Within r2SCAN-D4//ωB97X-D3(BJ), the gas-phase dissociative ionization e⁻ + WOBr4 → WOBr3 + Br⁺ + 2 e⁻ (remark: not checked against measurements) is found to have a thermodynamic threshold (T = 0 K) of 14.18 eV.
Within r2SCAN-D4//ωB97X-D3(BJ), the gas-phase dissociative electron attachment e⁻ + Ti(C5Me5)(OMe)2 → Ti(C5Me5)(OMe) + OCH3⁻ (remark: not checked against measurements) is found to have a thermodynamic threshold (T = 0 K) of 3.06 eV.
Within ωB97M-V//ωB97X-D3(BJ), the gas-phase ion-pair formation e⁻ + Mg(EtCp) → Mg⁺ + EtCp⁻ + e⁻ (remark: not checked against measurements) is found to have a thermodynamic threshold (T = 0 K) of 7.63 eV.
the gas-phase dissociative ionization e⁻ + Si(NMe2)3(OH) → Si(NMe2)2(OH) + NMe2⁺ + 2 e⁻ was studied in PBE0-D3(BJ)//ωB97X-D3(BJ) (remark: not checked against measurements; a ground state's spin is unsure; the ion is taken intact, though it has a lower isomer), where its thermodynamic threshold (T = 0 K) equals 12.72 eV.
Within ωB97M-V//ωB97X-D3(BJ), the gas-phase dissociative ionization e⁻ + Ru(CO)3(py) → Ru(CO)2(py) + CO⁺ + 2 e⁻ (py: pyridine) (remark: not checked against measurements) is found to have a thermodynamic threshold (T = 0 K) of 15.76 eV.
the capture of a free electron by vapor-phase IrH(PF3)3 with dissociation to IrH(PF3)2⁻ + PF3 was studied in ωB97M-V//ωB97X-D3(BJ) (remark: not checked against measurements), where its thermodynamic threshold (T = 0 K) equals 0.05 eV.
Within r2SCAN-D4//ωB97X-D3(BJ), F⁻ formation from gaseous HfF2(OH)2 by electron-induced ion-pair dissociation, leaving HfF(OH)2⁺ (remark: not checked against measurements) is found to have a thermodynamic threshold (T = 0 K) of 10.54 eV.
Within B2GP-PLYP-D3(BJ)//ωB97X-D3(BJ), the gas-phase dissociative ionization e⁻ + AlCl2(OtBu) → AlCl2⁺ + OtBu + 2 e⁻ (remark: not checked against measurements) is found to have a thermodynamic threshold (T = 0 K) of 12.81 eV.
the gas-phase dissociative ionization e⁻ + AlMe2(NMe3) → AlMe(NMe3) + CH3⁺ + 2 e⁻ was studied in B2GP-PLYP-D3(BJ)//ωB97X-D3(BJ) (remark: not checked against measurements), where its thermodynamic threshold (T = 0 K) equals 12.08 eV.
the gas-phase dissociative electron attachment e⁻ + PMe2(NCO) → PMe(NCO)⁻ + CH3 was studied in B2GP-PLYP-D3(BJ)//ωB97X-D3(BJ) (remark: not checked against measurements), where its thermodynamic threshold (T = 0 K) equals 1.79 eV.
Within B2GP-PLYP-D3(BJ)//ωB97X-D3(BJ), the SiH2(NCO) + H⁻ channel of DEA to gaseous SiH3(NCO) (remark: not checked against measurements) is found to have a thermodynamic threshold (T = 0 K) of 3.32 eV.
the gas-phase dissociative ionization e⁻ + BiMe3 → BiMe2⁺ + CH3 + 2 e⁻ was studied in ωB97M-V//ωB97X-D3(BJ) (remark: not checked against measurements), where its thermodynamic threshold (T = 0 K) equals 9.31 eV.
the TiO + I⁻ channel of DEA to gaseous TiOI was studied in CCSD(T)//ωB97X-D3(BJ) (remark: not checked against measurements; some of this molecule's thresholds have a large triples correction), where its thermodynamic threshold (T = 0 K) equals 0.33 eV.
Within r2SCAN-D4//ωB97X-D3(BJ), the Zn(OH)⁻ + Cl dissociation channel of electron attachment to an isolated ZnCl(OH) molecule (remark: not checked against measurements) is found to have a thermodynamic threshold (T = 0 K) of 2.98 eV.
Within ωB97M-V//ωB97X-D3(BJ), the gas-phase dissociative ionization e⁻ + In(EtCp)Me → InMe⁺ + EtCp + 2 e⁻ (remark: not checked against measurements) is found to have a thermodynamic threshold (T = 0 K) of 8.49 eV.
the electron-induced heterolysis Rh(CO)(PF3) → Rh(CO)⁺ + PF3⁻ in the gas phase was studied in CCSD(T)//ωB97X-D3(BJ) (remark: not checked against measurements; some of this molecule's thresholds have a large triples correction), where its thermodynamic threshold (T = 0 K) equals 9.88 eV.
the fragmentation of gaseous SiF2(OH) into SiF2 and OH⁻ upon electron capture was studied in B2GP-PLYP-D3(BJ)//ωB97X-D3(BJ) (remark: not checked against measurements), where its thermodynamic threshold (T = 0 K) equals 1.69 eV.
the fragmentation of gaseous SeO(OH) into SeO and OH⁻ upon electron capture was studied in PBE0-D3(BJ)//ωB97X-D3(BJ) (remark: not checked against measurements), where its thermodynamic threshold (T = 0 K) equals 0.97 eV.
Within r2SCAN-D4//ωB97X-D3(BJ), F⁺ fragment ion production via e⁻ + MoFCl → MoCl + F⁺ + 2e⁻ in the gas phase (remark: not checked against measurements) is found to have a thermodynamic threshold (T = 0 K) of 22.65 eV.
the gas-phase dissociative electron attachment e⁻ + InH3(NCMe) → InH2(NCMe)⁻ (as loosely held pieces) + H (NCMe: acetonitrile) was studied in B2GP-PLYP-D3(BJ)//ωB97X-D3(BJ) (remark: not checked against measurements), where its thermodynamic threshold (T = 0 K) equals 1.69 eV.
the reaction Si2F6(g) + e⁻ → SiF3⁺(g) + SiF3(g) + 2e⁻ (parent molecule: hexafluorodisilane) was studied in ωB97M-V//ωB97X-D3(BJ) (remark: not checked against measurements), where its thermodynamic threshold (T = 0 K) equals 12.74 eV.
Within PBE0-D3(BJ)//ωB97X-D3(BJ), the gas-phase dissociative electron attachment e⁻ + TaCl5(NHMe2) → TaCl4(NHMe2) + Cl⁻ (remark: not checked against measurements) is found to have a thermodynamic threshold (T = 0 K) of 0.15 eV.
Within r2SCAN-D4//ωB97X-D3(BJ), I⁺ fragment ion production via e⁻ + GeH3I → GeH3 + I⁺ + 2e⁻ in the gas phase (remark: not checked against measurements) is found to have a thermodynamic threshold (T = 0 K) of 13.17 eV.
Within r2SCAN-D4//ωB97X-D3(BJ), the gas-phase ion-pair formation e⁻ + ScHEt2 → ScEt2⁺ (rearranged) + H⁻ + e⁻ (remark: not checked against measurements) is found to have a thermodynamic threshold (T = 0 K) of 7.67 eV.
Within PBE0-D3(BJ)//ωB97X-D3(BJ), the gas-phase dissociative electron attachment e⁻ + Al(OMe)3 → Al(OMe)2 + OCH3⁻ (remark: not checked against measurements) is found to have a thermodynamic threshold (T = 0 K) of 3.21 eV.
dissociative ionization of gaseous InCl3(NH3) by electron impact to give InCl3 + NH3⁺ + 2 e⁻ was studied in r2SCAN-D4//ωB97X-D3(BJ) (remark: not checked against measurements), where its thermodynamic threshold (T = 0 K) equals 11.18 eV.
Within PBE0-D3(BJ)//ωB97X-D3(BJ), dissociative ionization of gaseous MoCl4(NH2) by electron impact to give MoCl4 + NH2⁺ + 2 e⁻ (remark: not checked against measurements) is found to have a thermodynamic threshold (T = 0 K) of 13.20 eV.
Within PBE0-D3(BJ)//ωB97X-D3(BJ), the gas-phase dissociative ionization e⁻ + Ta(NtBu)H3 → Ta(NtBu)H2 + H⁺ + 2 e⁻ (remark: not checked against measurements) is found to have a thermodynamic threshold (T = 0 K) of 16.93 eV.
Within PBE0-D3(BJ)//ωB97X-D3(BJ), the gas-phase dissociative electron attachment e⁻ + BHCl → BCl⁻ + H (remark: not checked against measurements) is found to have a thermodynamic threshold (T = 0 K) of 2.76 eV.
Within r2SCAN-D4//ωB97X-D3(BJ), the gas-phase ion-pair formation e⁻ + Mo(NMe2)4 → Mo(NMe2)3⁺ + NMe2⁻ + e⁻ (remark: not checked against measurements; a ground state's spin is unsure) is found to have a thermodynamic threshold (T = 0 K) of 7.80 eV.
the gas-phase dissociative ionization e⁻ + GeH(vinyl) → Ge(vinyl)⁺ + H + 2 e⁻ was studied in r2SCAN-D4//ωB97X-D3(BJ) (remark: not checked against measurements), where its thermodynamic threshold (T = 0 K) equals 9.80 eV.
Within CCSD(T)//ωB97X-D3(BJ), the gas-phase dissociative electron attachment e⁻ + SiMe2I2 → SiMeI2 + CH3⁻ (remark: not checked against measurements) is found to have a thermodynamic threshold (T = 0 K) of 3.71 eV.